Simulation summary

In3Sr2 (Fdd2), neutral In vacancy (V_In) (10-fold site), 30-atom cell by DFT-PBEsol → density of electronic states g(E) within roughly 0.4 eV on either side of the Fermi level 0.587 states/eV per atom
AlTi2C MAX phase (P6_3/mmc), W incorporated on the Al sublattice (W_Al), 1 in 8 by DFT-PBEsol → density of electronic states g(E) within roughly 0.4 eV on either side of the Fermi level 0.562 states/eV per atom
C40 TaGe2 by optB86b-vdW → density of electronic states g(E) within roughly 0.4 eV on either side of the Fermi level 0.321 states/eV per atom
PtNi3La2Ge4 (C222), Si incorporated on the Ge sublattice (Si_Ge) (site 1 of 3), 1 in 12 by r2SCAN+SOC → density of electronic states g(E) within roughly 0.4 eV on either side of the Fermi level 0.570 states/eV per atom
InPd3La2Si4 (P-4m2), neutral Si vacancy (V_Si) (site 3 of 3), 30-atom cell by hybrid DFT (HSE06) → density of electronic states g(E) within roughly 0.4 eV on either side of the Fermi level 0.310 states/eV per atom
V3Ag2S6Te (P-62m), N incorporated on the S sublattice (N_S) (4-fold site), 16.7% N by AM05 → density of electronic states g(E) within roughly 0.4 eV on either side of the Fermi level 0.507 states/eV per atom
AlCu3S4 (I-42m) by HISS → density of electronic states g(E) within roughly 0.4 eV on either side of the Fermi level 0.500 states/eV per atom
Ni3Si4 (C2/m) by DFT (LDA) → density of electronic states g(E) within roughly 0.4 eV on either side of the Fermi level 0.319 states/eV per atom
AuWTa2 (Ama2) by DFT (r2SCAN) → density of electronic states g(E) within roughly 0.4 eV on either side of the Fermi level 1.022 states/eV per atom, E_mix (ref. W3Au and Ta3Au, both Pm-3n) -7.061 meV per atom
Al3Cu3Pt4 (P3m1), neutral Pt vacancy (V_Pt) (next to 5 Al, 3 Cu and 3 Pt), 30-atom cell by HISS → density of electronic states g(E) within roughly 0.4 eV on either side of the Fermi level 0.271 states/eV per atom
AlTa4C3 MAX phase, Ti incorporated on the Ta sublattice (Ti_Ta) (6-fold site), 12.5% Ti by DFT (LDA) → density of electronic states g(E) within roughly 0.4 eV on either side of the Fermi level 0.252 states/eV per atom
Ag6Pt7 (R-3m) by DFT (LDA) (remark: doubtful) → density of electronic states g(E) within roughly 0.4 eV on either side of the Fermi level 0.494 states/eV per atom
AlPtNb6 (Pm-3), Sn incorporated on the Al sublattice (Sn_Al), 1 in 4 by hybrid DFT (HSE06) → density of electronic states g(E) within roughly 0.4 eV on either side of the Fermi level 0.920 states/eV per atom
NbSiSe (P4/nmm), As substituting for Si, 1 in 8 by HSE06+D3(BJ) → density of electronic states g(E) within roughly 0.4 eV on either side of the Fermi level 0.339 states/eV per atom
SnPdBa (P2_13), neutral Pd vacancy (V_Pd), 24-atom cell by DFT-PBEsol → density of electronic states g(E) within roughly 0.4 eV on either side of the Fermi level 0.435 states/eV per atom
La2RhNi8Al (Cmmm) by DFT (r2SCAN) → density of electronic states g(E) within roughly 0.4 eV on either side of the Fermi level 0.933 states/eV per atom
Sc4AgCu (P4/mmm) by GAM → density of electronic states g(E) within roughly 0.4 eV on either side of the Fermi level 1.481 states/eV per atom, largest atomic spin magnetic moment 0.000 μ_B
TaZr2HfS8 (C2/m) by HISS → density of electronic states g(E) within roughly 0.4 eV on either side of the Fermi level 0.218 states/eV per atom
Mg3Pt2PdGa3 (P31m), neutral Ga vacancy, 27-atom cell by r2SCAN+D3(BJ)-ATM → density of electronic states g(E) within roughly 0.4 eV on either side of the Fermi level 0.318 states/eV per atom
famatinite-type Cu3AsSe4, Rh incorporated on the Cu sublattice (Rh_Cu) (site 1 of 2), 1 in 12 by DFT (LDA) → density of electronic states g(E) within roughly 0.4 eV on either side of the Fermi level 0.442 states/eV per atom
Nb2HfC3 (P-3m1), Mo incorporated on the Nb sublattice (Mo_Nb), 1 in 8 by HISS → density of electronic states g(E) within roughly 0.4 eV on either side of the Fermi level 0.186 states/eV per atom
Ga2Ag3Ca (P6/mmm), neutral N interstitial (N_i), 36-atom cell by r2SCAN+SOC → density of electronic states g(E) within roughly 0.4 eV on either side of the Fermi level 0.346 states/eV per atom
Pd2ZnSi2 (C2/m) by HSE12 → density of electronic states g(E) within roughly 0.4 eV on either side of the Fermi level 0.234 states/eV per atom
GaB2As2Sb (Cm) by hybrid DFT (HSE06) → density of electronic states g(E) within roughly 0.4 eV on either side of the Fermi level 0.043 states/eV per atom
La4GeAsS2 (P2/m), neutral S vacancy (V_S) (site 2 of 2), 32-atom cell by hybrid DFT (HSE06) → density of electronic states g(E) within roughly 0.4 eV on either side of the Fermi level 0.306 states/eV per atom
In12NiCo (I4/mmm) by DFT (r2SCAN) → density of electronic states g(E) within roughly 0.4 eV on either side of the Fermi level 0.527 states/eV per atom, E_mix (ref. NiIn6 and CoIn6, both P4/mmm) -0.201 meV per atom
YC (C2/m), neutral Y vacancy (5-fold site), 24-atom cell by HSEsol → density of electronic states g(E) within roughly 0.4 eV on either side of the Fermi level 0.399 states/eV per atom
Al2Pd2Ti3 (R-3m), neutral Pd on the Ti site (Pd_Ti) (next to 6 Al, 4 Pd and 4 Ti), 28-atom cell by DFT (r2SCAN) → density of electronic states g(E) within roughly 0.4 eV on either side of the Fermi level 0.555 states/eV per atom, spin polarization near EF 17.40 %, total spin moment per cell 12.17 μ_B, largest atomic spin magnetic moment 1.213 μ_B
IrLa2Ge3 (Fmmm), Mn incorporated on the Ir sublattice (Mn_Ir), 1 in 4 by DFT-PBEsol → density of electronic states g(E) within roughly 0.4 eV on either side of the Fermi level 0.545 states/eV per atom, spin polarization near EF -13.35 %, total spin moment per cell 2.689 μ_B, largest atomic spin magnetic moment 2.814 μ_B
RuSrSi3 (I4mm), neutral Si vacancy (V_Si) (4-fold site), 25-atom cell by HISS → density of electronic states g(E) within roughly 0.4 eV on either side of the Fermi level 0.396 states/eV per atom
LaRuIrAs2 (I-4m2) by OFR2 → density of electronic states g(E) within roughly 0.4 eV on either side of the Fermi level 0.540 states/eV per atom
Ru4Zr5Sc (P4/mmm), Na incorporated on the Zr sublattice (Na_Zr) (site 3 of 3), 1 in 20 by DFT (r2SCAN) → density of electronic states g(E) within roughly 0.4 eV on either side of the Fermi level 0.689 states/eV per atom